bare Cu(111), reaction HfCp(NMe2)3 → Hf(C5H5)(NMe2)2* + NMe2* (HfCp(NMe2)3 = (cyclopentadienyl)tris(dimethylamido)hafnium) at a full inhibitor layer of 2,2,6,6-tetramethyl-3,5-heptanedione (enol) (bound by Hthd → C11H19O2* + ½ H2; 1.3 per nm²), 1.48 nm² cell, gas at 10 Pa
functional: transition-state theory on rev-vdW-DF2//r²SCAN+rVV10
remark: not checked against measurements; an unconfirmed saddle; the inhibitors move aside, over an unknown barrier; with estimated vibrations
log10 of the rate constant of the reaction from the adsorbed state in s⁻¹ (250 °C): -11.1

amorphous Al2O3 with 7.2 F per nm², reaction SiMe3(NMe2) → SiMe3* + NMe2* (SiMe3(NMe2) = (dimethylamino)trimethylsilane), 1.11 nm² cell, gas at 10 Pa
functional: transition-state theory on HSE06-D3(BJ)//r²SCAN+rVV10
remark: r2SCAN+rVV10 missed its lab check on sticking probabilities; one patch of a glass that a learned potential made; the slab has a lower form; with estimated vibrations
log10 of the rate constant of the reaction from the adsorbed state in s⁻¹ (250 °C): -7.4

a-HfO2 with an OH site density of 6.7 sites/nm², reaction O-[C3H9Si]* + MoO2Cl2 → O-MoOCl2(O[C3H9Si])* at a full inhibitor layer of (dimethylamino)trimethylsilane (bound by SiMe3(NMe2) + H* → SiC3H9* + C2H7N; 2.5 per nm²), 1.19 nm² slab cell, gas phase at 10 Pa
functional: transition-state theory on HSE06-D3(BJ)//r²SCAN+rVV10
remark: not checked against measurements; an unconfirmed saddle; one patch of a glass that a learned potential made; with estimated vibrations
log10 of the rate constant of the reaction from the adsorbed state in s⁻¹ (400 °C): -0.6

amorphous Si3N4 with 4.3 NH2 and 4.3 NH per nm², reaction [C4H11N]* + MoCl5 → [C4H11N]·MoCl5 at a full inhibitor layer of butylamine (bound by BuNH2 → C4H11N*; 1.7 per nm²), less one molecule per cell,, 1.16 nm² cell, gas at 10 Pa
functional: transition-state theory on rev-vdW-DF2//r²SCAN+rVV10
remark: not checked against measurements; its edge-sharing tetrahedra may be unusually reactive; one patch of a glass that a learned potential made; the slab has a lower form; with estimated vibrations
log10 of the rate constant of the reaction from the adsorbed state in s⁻¹ (400 °C): -2.8

a-SiO2 with an OH site density of 4.1 sites/nm², reaction O-[C5H13O2Si]* + HfI4 → O-HfI3* + [C5H13O2Si]I at a full inhibitor layer of trimethoxy(propyl)silane (bound by Si(nPr)(OMe)3 + H* → SiC5H13O2* + CH4O; 2.8 per nm²), less one molecule per cell,, 1.45 nm² slab cell, gas phase at 10 Pa
functional: transition-state theory on rev-vdW-DF2//r²SCAN+rVV10
remark: not checked against measurements; one patch of a glass that a learned potential made; the slab has a lower form; with estimated vibrations
log10 of the rate constant of the reaction from the adsorbed state in s⁻¹ (250 °C): -7.3

clean TiN(100) surface, reaction [C2H6N]* + Ru(EtCp)(dmpd) → dmpd* + [C2H6N]Ru(EtCp)* (Ru(EtCp)(dmpd) = (2,4-dimethylpentadienyl)(ethylcyclopentadienyl)ruthenium) at a full inhibitor layer of bis(dimethylamino)dimethylsilane (bound by SiMe2(NMe2)2 → SiC4H12N* + C2H6N*; 1.1 per nm²), less one molecule per cell,, 1.78 nm² slab cell, gas phase at 10 Pa
functional: transition-state theory on optB88-vdW//r²SCAN+rVV10
remark: not checked against measurements; a structure isn't fully relaxed; from a constrained structure, not a true saddle; its electronic state is in doubt; with estimated vibrations
log10 of the rate constant of the reaction from the adsorbed state in s⁻¹ (250 °C): -24.6

m-ZrO2(-111) hydroxylated with 4.5 bridging OH nm⁻², reaction Ru(tmm)(CO)3 → Ru(tmm)(CO)2* + CO (Ru(tmm)(CO)3 = tricarbonyl(trimethylenemethane)ruthenium) at a full inhibitor layer of trimethoxy(propyl)silane (bound by Si(nPr)(OMe)3 + H* → SiC5H13O2* + CH4O; 2.3 per nm²), 1.33 nm² slab cell, gas phase at 10 Pa
functional: transition-state theory on ωB97M-V//r²SCAN+rVV10
remark: not checked against measurements; from a constrained structure, not a true saddle; with estimated vibrations
log10 of the rate constant of the reaction from the adsorbed state in s⁻¹ (250 °C): -40.2

W(110) (clean surface), reaction [C2H3O2]* + Hf(NEtMe)4 → NEtMe* + [C2H3O2]Hf(NEtMe)3* (Hf(NEtMe)4 = tetrakis(ethylmethylamido)hafnium) at a full inhibitor layer of acetic acid (bound by AcOH → C2H3O2* + ½ H2; 7.4 per nm²), 1.48 nm² slab cell, gas phase at 10 Pa
functional: transition-state theory on rev-vdW-DF2//r²SCAN+rVV10
remark: not checked against measurements; a surface atom is drawn up, over an unknown barrier; from a constrained structure, not a true saddle; with estimated vibrations
log10 of the rate constant of the reaction from the adsorbed state in s⁻¹ (250 °C): -69.0

Ru(0001) (clean surface), reaction [C5H7N2]* + Ru(tmm)(CO)3 → [C5H7N2]Ru(tmm)(CO)2* + CO (Ru(tmm)(CO)3 = tricarbonyl(trimethylenemethane)ruthenium) at a full inhibitor layer of 1,3-dimethylimidazol-2-ylidene (bound by IMe → C5H7N2* + ½ H2; 3.8 per nm²), 1.57 nm² slab cell, gas phase at 10 Pa
functional: transition-state theory on rev-vdW-DF2//r²SCAN+rVV10
remark: not checked against measurements; from a constrained structure, not a true saddle; with estimated vibrations
log10 of the rate constant of the reaction from the adsorbed state in s⁻¹ (250 °C): -30.8

Mo(110) (clean surface), reaction HfCp(NMe2)3 → Hf(NMe2)3* + C5H5* (HfCp(NMe2)3 = (cyclopentadienyl)tris(dimethylamido)hafnium), 1.12 nm² slab cell, gas phase at 10 Pa
functional: transition-state theory on rev-vdW-DF2//r²SCAN+rVV10
remark: this method missed its lab check on sticking probabilities; a higher saddle may lie on the way; crowded by its periodic images; the saddle covers only part of the step; with estimated vibrations
log10 of the rate constant of the reaction from the adsorbed state in s⁻¹ (250 °C): 5.6